Computed values

PBEsol on r2SCAN geometries gives interstitially incorporated Pt in amorphous Ni<sub>55</sub>W<sub>45</sub> (geometry-optimized from the largest cavities, site average) (remark: not checked against measurements; a learned potential made the glass; other atoms move most in some hops) a transition-state solution energy for the easiest hop, relative to bulk platinum of 1.68 eV. DFT (r2SCAN) predicts that interstitially incorporated Ti in amorphous TaN (geometry-optimized from the largest cavities, site average) (remark: this method missed its lab check; a learned potential made the glass; an estimate, as the glass settled further at some sites; single hops understate the barrier to diffusion) has a transition-state solution energy for the easiest hop, relative to bulk titanium of 0.72 eV.